DFT results

At the GGA-PBEsol level, ZnSiSb₂ [R3m, #160] shows a formation energy from the elements of 0.1 eV/atom.
At the PBE+D3(BJ) level, MgZn3O4 [Imm2] (remark: doubtful: it includes the strain energy of another functional's geometry) shows a formation energy from the elements of -1.7 eV/atom.
According to LDA, ordered TaMoS₃.₅Se₀.₅ [P3m1, #156] (remark: doubtful: it includes the strain energy of another functional's geometry) has a formation energy from the elements of -1.1 eV/atom.
According to PET-OMAD-S (machine-learned potential), MoHfN₂ [P4/mmm, #123] has a formation energy from the elements of -1.1 eV/atom.
At the BLYP level, Zr₂HfPb₃O₉ [Cmmm, #65] shows a formation energy from the elements of -2.7 eV/atom.
At the LDA level, BAl₃As₄ [Amm2, #38] (remark: doubtful: it includes the strain energy of another functional's geometry) shows a formation energy from the elements of -0.2 eV/atom.
At the WC level, LaB₆ (lanthanum hexaboride) [Pm-3m, #221] shows a formation energy from the elements of -0.6 eV/atom. As measured, LaB6 (Pm-3m) has a formation enthalpy of -400 kJ/mol, or -0.592 eV/atom (cubic hexaboride).
At the rev-vdW-DF2 level, SnCdS2 [P-6m2] shows a formation energy from the elements of -0.4 eV/atom.